First-principles data

| compound | space group | case | theory | remark | result |
|---|---|---|---|---|---|
| NbW | Pm-3m, No. 221 | at 12 GPa | LDA (VWN) | doubtful: the k-mesh, or the interpolation on it, may be too coarse | mean density of states in a window of roughly ±0.2 eV centred on EF 0.545 states/eV per atom |
| PtCu2 | P-3m1, No. 164 | - | r2SCAN meta-GGA | - | mean density of states in a window of roughly ±0.2 eV centred on EF 0.351 states/eV per atom; average electron speed at the Fermi level 8.496 10⁵ m/s |
| ordered TiNiGe0.5Si1.5 | Pm, No. 6 | +2% biaxial strain in the (001) plane | GGA-PBEsol | - | mean density of states in a window of roughly ±0.2 eV centred on EF 0.650 states/eV per atom |
| VGeAl | Fdd2, No. 43 | - | GGA-PBEsol | - | mean density of states in a window of roughly ±0.2 eV centred on EF 0.425 states/eV per atom |
| copper disulphide (CuS2) | Pnnm, No. 58 | - | revPBE | - | mean density of states in a window of roughly ±0.2 eV centred on EF 0.467 states/eV per atom |
| CsCl-type MgEr | - | - | GGA-PBE | - | mean density of states in a window of roughly ±0.2 eV centred on EF 5.745 states/eV per atom; average electron speed at the Fermi level 0.668 10⁵ m/s; spin polarization ratio near the Fermi energy -84.10 %; largest atomic spin magnetic moment 2.529 μ_B |
| CuAl2-type Zr2Ni | - | +3% biaxial strain in the (100) plane | r2SCAN meta-GGA | - | mean density of states in a window of roughly ±0.2 eV centred on EF 0.952 states/eV per atom; strain energy 9.062 meV/atom; ⟨σ∥⟩ (tension positive) 2.654 GPa |
| AgSe3 | P4/mmm, No. 123 | - | PBE+D3(BJ) | - | mean density of states in a window of roughly ±0.2 eV centred on EF 0.434 states/eV per atom; average electron speed at the Fermi level 10.78 10⁵ m/s |
| Ba2TiTaO6 | P4/mmm, No. 123 | +2.4% uniaxial strain along [001] | PW91 | - | mean density of states in a window of roughly ±0.2 eV centred on EF 0.247 states/eV per atom |
| GePb2C2Sn | P3m1 | - | SCAN | - | mean density of states in a window of roughly ±0.2 eV centred on EF 0.368 states/eV per atom |
| Ir3Te5Se | Cm, No. 8 | +1.6% biaxial strain in the (010) plane, other dimensions held | LAK | - | mean density of states in a window of roughly ±0.2 eV centred on EF 0.195 states/eV per atom; strain energy 7.531 meV/atom; ⟨σ∥⟩ (tension positive) 3.003 GPa |
| HfZr2TiN4 | P2/m | - | r2SCAN meta-GGA | - | mean density of states in a window of roughly ±0.2 eV centred on EF 0.379 states/eV per atom |
| CuCdGaO3 | P3m1, No. 156 | at 4 GPa | r2SCAN meta-GGA | doubtful: the average over energy may be far from the value at the Fermi level itself, and can even change the other way | mean density of states in a window of roughly ±0.2 eV centred on EF 0.639 states/eV per atom |
| hcp tantalum metal | P63/mmc, No. 194 | - | r2SCAN meta-GGA | - | mean density of states in a window of roughly ±0.2 eV centred on EF 1.290 states/eV per atom |
| ordered Ni3Ga0.5Al0.5 | P4/mmm, No. 123 | at 4.5 GPa | GGA-PBEsol | doubtful: the average over energy may be far from the value at the Fermi level itself, and can even change the other way | mean density of states in a window of roughly ±0.2 eV centred on EF 0.899 states/eV per atom |
| VWN2 | Pmm2, No. 25 | +0.8% biaxial strain in the (001) plane | TPSS | - | mean density of states in a window of roughly ±0.2 eV centred on EF 0.474 states/eV per atom |